Computed values

Task: estimate the r2SCAN+rVV10 result for a surface Al atom (bonded to 6 Ni and 2 Al, and to Cl of the adsorbate; 0.2 Å above the adsorbate-free surface's top heavy atom; one of 2 alike) beside intact adsorbed AlMeCl2 on bare NiAl(110) (coverage 1.08 per nm²).
Answer: shortest bond length Al-Ni 2.50 Å, longest bond length Al-Ni 2.67 Å, shortest bond length Al-Al 2.87 Å, longest bond length Al-Al 2.90 Å and bond length Al-Cl (to the adsorbate) 2.42 Å